With LDA on r2SCAN+rVV10 geometries, we obtain for a substrate-free HfO<sub>2</sub> film 6 cation layers thick, cut parallel to the (100) plane of the monoclinic P21/c crystal (with 1 HF taken up on each face per 27 Å² cell) (remark: not checked against measurements) a surface energy σ (mean of both faces, relative to the crystal and free HF at 0 K) of 0.51 J/m^2, an energy with respect to the bulk monoclinic (P21/c) phase and isolated HF at 0 K of 142.8 meV per cation and an E<sub>ads</sub> per HF on the clean slab (negative if exothermic) of -2.598 eV. Calculations on the reaction Si-CH3 + HCl → Si-Cl + CH4 of one molecule with one Si-CH3 bond in porous OSG (SiCOH) with CH3/Si = 2/3 (Si<sub>27</sub>C<sub>18</sub>O<sub>45</sub>H<sub>54</sub> cell) (at one 1.84 Å bond picked for a low transition state, with the attacked Si bonded to O at 1.62, O at 1.62, O at 1.63 and C at 1.84 Å, and the leaving C to 3 H and 1 Si at angles of 111°, 111° and 112° to the bond) with PBE0-D3(BJ) on r2SCAN+rVV10 geometries (remark: not checked against measurements; the glass is a bond-switching model) yield a relative energy ΔE of the reactant complex (free gas + empty glass = 0) of -0.39 eV. With r2SCAN on r2SCAN+rVV10 geometries, we obtain for the reaction P-O + H2O → P-OH + H-O of one molecule with one P-O bond in P-doped silica glass (PSG, atomic P/Si = 1/8, Si<sub>32</sub>P<sub>4</sub>O<sub>74</sub> supercell) (at one 1.58 Å bond picked for a low transition state and for a low product, with the attacked P bonded to 4 O, and the leaving O to 1 P and 1 Si at an angle of 147° to the bond) (remark: not checked against measurements; the glass is a bond-switching model) a relative energy ΔE of the reactant complex (free gas + empty glass = 0) of -0.37 eV. With HSE06 on r2SCAN+rVV10 geometries, we obtain for polar Pca2₁ ZrO<sub>2</sub> with cation-site Al and anion-site F fractions of 6.25% and 3.12% respectively (stress-free, one quasi-random Zr30Al2O62F2 cell, uniform polarization reversal with the polar and spacer layers swapping roles) a calculated band gap (at the transition state) of 5.72 eV. Calculations on the gas-phase dissociative ionization e⁻ + CuF(dmap) → CuF⁺ + dmap + 2 e⁻ (dmap: 1-dimethylamino-2-propoxo) with ωB97M-V//ωB97X-D3(BJ) (remark: not checked against measurements) yield a 0 K thermochemical limit for the reaction of 13.75 eV. With transition-state theory on optB88-vdW//r2SCAN+rVV10, we obtain for RuO4 adsorbed on a full inhibitor layer of acetic acid (bound by AcOH + NH2* → C2H3O2* + NH3; 4.3 per nm²) on amorphous Si<sub>3</sub>N<sub>4</sub>, surface groups: 4.3 NH<sub>2</sub>/nm² + 4.3 NH/nm² (1.16 nm² cell, gas at 10 Pa) (remark: not checked against measurements; one patch of a glass that a learned potential made; the slab has a lower form; with estimated vibrations) a common logarithm of the fraction of sites occupied by the intact molecule at equilibrium at 250 °C, disregarding reactions of -5.3. Calculations on a W-on-Si substitution in 4H-silicon carbide (on the 2a site with 4 C neighbours at a mean 1.88 Å) with HSE06 yield a W–C nearest-neighbour bond length for charge +2 of 1.94 angstrom, a W off-site displacement, q = +2 of 0.05 angstrom, a W–C nearest-neighbour bond length for charge +1 of 1.98 angstrom, a W off-site displacement, q = +1 of 0.07 angstrom, a W–C nearest-neighbour bond length for charge 0 of 2.01 angstrom and a W off-site displacement, q = 0 of 0.13 angstrom. With PBEsol on rescaled r2SCAN geometries, we obtain for a free-standing (110) slab, 1.84 nm thick, of tetragonal CuAl<sub>2</sub> (copper dialuminide) (space group I4/mcm, tetragonal) (17 atomic layers, both faces Al-terminated and cut 1.35 Å above the next Al layer, with 4.9 N atoms/nm² adsorbed in an ordered layer on the top face, 300 K, current along [001]) (remark: not checked against measurements) a width-normalized ballistic conductance at ΔE<sub>F</sub> = -0.2 eV of 15.0 G₀/nm, a width-normalized ballistic conductance at ΔE<sub>F</sub> = -0.1 eV of 15.3 G₀/nm, a width-normalized ballistic conductance at ΔE<sub>F</sub> = +0.1 eV of 14.7 G₀/nm and a width-normalized ballistic conductance at ΔE<sub>F</sub> = +0.2 eV of 14.2 G₀/nm. With RPBE//rev-vdW-DF2, we obtain for the elementary step CH<sub>2</sub>NH<sub>2</sub>* + * → CH<sub>2</sub>* + NH<sub>2</sub>* on Si-terminated NbSi<sub>2</sub>(10-12) a barrier height from the adsorbed reactant to the transition state of 1.19 eV. Calculations on P migration by the interstitial mechanism in NiSi (space group Pnma) (at rest P takes a site of Ni and pushes that atom out, at the highest saddle for diffusion along [010], P next to 4 Si and 6 Ni) with r²SCAN (remark: rough, from a coarse k-mesh) yield a trace of the relaxation volume tensor of 16.1 Å3. Calculations on the reaction O-Hf(NEtMe)3* + H2O2 → O-Hf(NEtMe)2(OOH)* + HNEtMe (co-reactant's ligand exchange; following O-H* + Hf(NEtMe)4 → O-Hf(NEtMe)3* + HNEtMe; the grafted Hf is bonded to one O and one OH of the surface) on alpha-cristobalite SiO<sub>2</sub> (101) surface, single silanol coverage 4.9 /nm² (1.63 nm² cell) with HSE06-D3(BJ)//r2SCAN+rVV10 (remark: r2SCAN+rVV10 missed its lab check on barriers; a barrierless path may exist) yield an activation energy from the adsorbed state of 0.23 eV, a ΔE‡ measured from the infinitely separated reactants of -0.52 eV, an E<sub>b</sub>,rev referenced to the adsorbed products of 0.64 eV and an overall kinetic barrier for reaction and desorption (largest cumulative climb between any state and a later one) of 0.61 eV. Calculations on Si-terminated tetragonal MoSi<sub>2</sub>(112) with subsurface interstitial H (the most weakly bound atom of an adsorbed layer of 9.7 H atoms/nm² (8 per cell), with the others left on the surface, most stable site up to 2.15 Å deep) with rev-vdW-DF2 yield a largest shift in a host atom's position caused by all hydrogen atoms in the cell of 0.59 angstrom and a host-lattice strain energy per cell due to all H atoms of 0.75 eV.